Calculated properties

As2Se3 (diarsenic triselenide) (space group #12), point defect Ti_i | r2SCAN+rVV10 (remark: this charge state isn't settled) | Bader charge of the Ti atom (defect charge -2): 1.54 e
4H-SiC (space group P63mc), interstitial Ti | r²SCAN | Bader charge of the Ti atom (defect charge +4): 1.62 e | Bader charge of the Ti atom (defect charge +3): 1.44 e | Bader charge of the Ti atom (defect charge +2): 1.21 e | Bader charge of the Ti atom (defect charge +1): 1.02 e | Bader charge of the Ti atom (defect charge 0): 0.89 e
bare rutile TiO2(110), top Ti atom (originally bonded to 5 O) carrying 1 hfac (the surface has 1 H on its O atoms), 1.15 nm² cell | r2SCAN+rVV10 (remark: sensitive to the slab's thickness) | Bader charge of the Ti atom: 2.38 e | total Bader charge of the ligands: -0.69 e | outward displacement of the Ti atom: 0.15 Å | length of the Ti atom's shortest bond to the surface: 1.93 Å | number of the Ti atom's remaining bonds to the surface: 5
AlSb (space group F-43m), Ti on Al's site | r2SCAN+rVV10 | Bader charge of the Ti atom (defect charge +1): 1.38 e | Bader charge of the Ti atom (defect charge 0): 1.32 e | Bader charge of the Ti atom (defect charge -1): 1.16 e
m-zirconium(IV) oxide, point defect Ti_Zr | r²SCAN | Bader charge of the Ti atom (defect charge 0): 2.35 e | Bader charge of the Ti atom (defect charge -1): 2.05 e | Bader charge of the Ti atom (defect charge -2): 1.79 e
CuAu-I Ga0.5Al0.5As, point defect Ti_Ga, an ordered alloy | r²SCAN | Bader charge of the Ti atom (defect charge +1): 1.56 e | Bader charge of the Ti atom (defect charge 0): 1.46 e | Bader charge of the Ti atom (defect charge -1): 1.28 e
β-gallium sesquioxide, point defect Ti_Ga, on the 4i site with 6 O neighbours at a mean 2.00 Å | r²SCAN | Bader charge of the Ti atom (defect charge +1): 2.38 e
B4C (tetraboron carbide) (space group #8), point defect Ti_i | r²SCAN (remark: this charge state isn't settled) | Bader charge of the Ti atom (defect charge 0): 1.43 e
HfSiO4 (hafnium(IV) silicate) (space group #141), point defect Ti_Si | r²SCAN | Bader charge of the Ti atom (defect charge 0): 2.23 e | Bader charge of the Ti atom (defect charge -1): 1.96 e | Bader charge of the Ti atom (defect charge -2): 1.66 e
wurtzite AlN (space group P63mc), Ti on Al's site | r²SCAN | Bader charge of the Ti atom (defect charge +1): 2.06 e | Bader charge of the Ti atom (defect charge 0): 1.79 e | Bader charge of the Ti atom (defect charge -1): 1.45 e
2H-tungsten(IV) selenide (space group #194), point defect Ti_W | r2SCAN+rVV10 | Bader charge of the Ti atom (defect charge -1): 1.54 e | Bader charge of the Ti atom (defect charge -2): 1.53 e
ordered Ga0.125Al0.875N (space group #8), point defect Ti_i, an ordered alloy | r²SCAN | Bader charge of the Ti atom (defect charge +4): 1.93 e | Bader charge of the Ti atom (defect charge +3): 1.61 e | Bader charge of the Ti atom (defect charge +2): 1.24 e | Bader charge of the Ti atom (defect charge 0): 1.08 e | Bader charge of the Ti atom (defect charge -1): 1.53 e | Bader charge of the Ti atom (defect charge -2): 1.47 e
monoclinic hafnium(IV) oxide (space group #14), point defect Ti_i | r²SCAN | Bader charge of the Ti atom (defect charge +4): 2.20 e | Bader charge of the Ti atom (defect charge +3): 1.94 e | Bader charge of the Ti atom (defect charge +1): 1.37 e | Bader charge of the Ti atom (defect charge -1): 1.07 e | Bader charge of the Ti atom (defect charge -2): 1.01 e
B1 magnesium monoxide, point defect Ti_i | r²SCAN | Bader charge of the Ti atom (defect charge +3): 1.86 e | Bader charge of the Ti atom (defect charge +2): 1.24 e | Bader charge of the Ti atom (defect charge +1): 0.77 e | Bader charge of the Ti atom (defect charge 0): 0.37 e
zinc blende indium monoantimonide, point defect Ti_In | r2SCAN+rVV10 | Bader charge of the Ti atom (defect charge +1): 1.38 e | Bader charge of the Ti atom (defect charge 0): 1.32 e
elemental silicon-I, point defect Ti_i | r²SCAN (remark: this charge state isn't settled; may be far off, from a poor partition) | Bader charge of the Ti atom (defect charge 0): 1.08 e
yttrium aluminum garnet (Y3Al5O12), point defect Ti_i | r²SCAN (remark: this charge state isn't settled) | Bader charge of the Ti atom (defect charge -2): 1.27 e